Calculated properties

| crystal | symmetry | functional | crystal density [g/cm3] | decomposition energy (negative if stable) [meV/atom] | atomisation energy per atom [eV per atom] | total density of states (TDOS) at E<sub>F</sub> [per eV per atom] |
|---|---|---|---|---|---|---|
| tetragonal RbAu<sub>4</sub>Ge<sub>4</sub> | I4/m, tetragonal | r2SCAN | 9.27 | 119 | 3.35 | 0.275 |